Formula; Symmetry; Case; Method; Remark; Result; experiment
(110)-oriented YAlSi surface; I41md; 7.2-Å-thick slab; WC; -; mean density of states in a window of roughly ±0.2 eV centred on EF 0.462 states/eV per atom; -
LaYIn6; P4/mmm; Sr_{La} defect, 1 of 4 replaced; TM; doubtful: it includes the strain energy of another functional's geometry; ΔE_sub 0.93 eV; -
Bi2SSe2; C2/m; Ge_{Bi} defect, 1 of 14 replaced; DD-r2SCANH; doubtful: a hybrid seldom loses a moment, so this one has probably kept a false state from its start; "total spin magnetic moment of the cell 0.000 μ_B; max. atomic spin moment ms 0.000 μ_B"; -
Ba2Ag; P31m; neutral V_{Ba} defect (4-fold site), 27-atom simulation cell; BEEF-vdW; -; mean density of states in a window of roughly ±0.4 eV centred on EF 1.122 states/eV per atom; -
(100)-oriented Cs2NiH4 surface; I4/mmm; 9.1-Å-thick slab; HSEsol; -; ionization energy 4.16 eV; -
Mg2YAg; Cmcm; Ti substituting for Y, 1 in 8; r²SCAN; -; "length of lattice vector a 4.082 Å; unit cell dimension b 10.73 Å; length of lattice vector c 8.396 Å; doped-site bond distance d_avg, averaged over the 13 nearest neighbours 3.269 Å; ΔV_atom/V_atom -1.462 %"; -
(110)-oriented ordered Ba0.75Ca0.25 surface; P4/mmm; 6.8-Å-thick slab; r²SCAN; -; E_vac − EF 2.34 eV; -
Rb4CaCdSn2; C2/m; -; SG4; -; "mean density of states in a window of roughly ±0.4 eV centred on EF 0.437 states/eV per atom; energy relative to the composition-weighted average of Rb2CdSn and Rb2CaSn in their Cmcm forms -20.77 meV per atom"; -
Ir2Cu3Al3; P3m1; neutral Al vacancy (9-fold site), 32-atom cell, from the pure elements; r²SCAN; -; energy of formation 2.25 eV; -
MoCr; -; (010) thin film, ≈11-Å-thick layer, film plane {110} in the underlying cubic frame, outermost Cr exchanged for Ti; LDA (VWN); -; mean density of states in a window of roughly ±0.2 eV centred on EF 0.873 states/eV per atom; -
BaAg5Ga2; Immm; (010) surface, 11.3 Å film; HSE06; -; E_vac − EF 3.50 eV; -
Ge2Si5C; P3m1; -; LDA; -; mean density of states in a window of roughly ±0.4 eV centred on EF 0.099 states/eV per atom; -
PtTa2S2Se4; -; sheet; r²SCAN; -; "length of lattice vector a 3.359 Å; unit cell dimension b 18.87 Å; separation of the outermost nuclei along the surface normal 3.498 Å"; -
(010)-oriented Ge6SiC surface; Cm; 9.4-Å-thick slab; HSE06; doubtful: it includes the strain energy of another functional's geometry; specific surface energy 0.77 J m-2; -
ScInTe3; Cmc21; atomically thin sheet, 1 ML; LDA; -; electron affinity 4.91 eV; -
In2Al4N3P3; P1; Cd_{In} defect (site 1 of 2), 1 of 4 replaced; LDA; -; mean density of states in a window of roughly ±0.4 eV centred on EF 0.142 states/eV per atom; -
wadsleyite (magnesium orthosilicate); Imma; -; v2-sregTM; -; "calculated widest band gap in the vicinity of the Fermi level 5.010 eV; calculated energy gap between occupied and unoccupied states 5.010 eV"; Mg2SiO4 (forsterite, Pnma): band gap = 7.8 eV
Ta2Si3C5; Cm; -; PET-OMat-S (machine-learned potential); -; formation energy from the elements 0.03 eV/atom; -
SrLa2Ag; P4mm; neutral La_{Sr} defect, supercell size: 32 atoms, reference: pure elements; HSE06; doubtful: it includes the strain energy of another functional's geometry; energy of formation -0.09 eV; -
Hf2TaSSe5; Cm; sheet, 1 layer; LDA; -; mean density of states in a window of roughly ±0.2 eV centred on EF 0.329 states/eV per atom; -
ordered Si0.25Ge0.75C; Amm2; -; PET-OMat-S (machine-learned potential); -; average volume per atom 12.3 Å3/atom; -
(110)-oriented Ag4Cu surface; Pmmm; 9.1-Å-thick slab; PBEsol; doubtful; mean density of states in a window of roughly ±0.2 eV centred on EF 0.348 states/eV per atom; -
(001)-oriented Pt2Ni surface; I4/mmm; 5.5-Å-thick slab; rVV10; doubtful; "magnetocrystalline anisotropy energy (positive for an easy axis) -0.992 meV per atom; E_MCA/A of the film (> 0 for easy axis) -6.136 mJ/m²"; -
In2Ga3P4As; Imm2; neutral V_{P} defect (site 2 of 4), 30-atom simulation cell; r²SCAN; -; "mean outward relaxation of the nearest neighbours around the defect -0.294 Å; largest displacement of a host atom 0.340 Å"; -
Zr3NbPd2; -; (110) thin film, t_film ≈ 10 Å, surface ∥ parent {110}_cubic; PBEsol; -; E_vac − EF 3.95 eV; -
SrSc2TiO6; Pmn21; Y_{Sr} defect, 1 of 4 replaced; PBEsol; -; "total spin magnetic moment of the cell 1 μ_B; max. atomic spin moment ms 0.309 μ_B"; -
CuHf2Bi3; P-4m2; neutral V_{Bi} defect (5-fold site), supercell size: 24 atoms, reference: pure elements; r2SCAN+SOC; doubtful: it includes the strain energy of another functional's geometry; energy of formation 2.21 eV; -
TiNb8; I4/mmm; Mo_{Nb} defect (next to 6 Nb and 2 Ti), 1 of 24 replaced; r²SCAN; -; "length of lattice vector a 9.871 Å; length of lattice vector c 3.290 Å; doped-site bond distance d_avg, averaged over the 8 nearest neighbours 2.785 Å; ΔV_atom/V_atom -0.559 %"; -
Ca2Au3InGa4; P-4m2; -; HISS; -; mean density of states in a window of roughly ±0.4 eV centred on EF 0.324 states/eV per atom; -
(110)-oriented Ir2ZnAl surface; Fm-3m; 8.5-Å-thick slab; HSE06; -; E_vac − EF 4.85 eV; -
(001)-oriented LiUN2 surface; I41/amd; 13.8-Å-thick slab; PBEsol; -; "average distance from each atom to its closest neighbor 2.179 Å; film thickness measured between the outermost atomic centers 10.89 Å; smallest interatomic separation 2.162 Å"; -
AlGa4N3As2; P1; -; HSE06; -; average volume per atom 15.0 Å3/atom; -